Calculated properties

With PBEsol, we obtain for a (110)-oriented Cs₂KRhCl₆ surface in Fm-3m, cubic (d_slab = 7.4 Å) a computed band gap of 1.62 eV. With HSE06, we obtain for a (100)-oriented D022 MoNi₃ surface (d_slab = 7.1 Å) a work function of 4.82 eV.